Simulation summary

## BaSr8As6 in R-3, #148
PBEsol results
remark: doubtful
mean electronic dielectric constant ε∞: 8.968
zero-frequency electronic refractive index (directional average): 2.995

## Rh2NiGa3 in P4/mmm, #123, (110) face, 8.5 Å thick
HSE12+SOC results
work function φ: 4.78 eV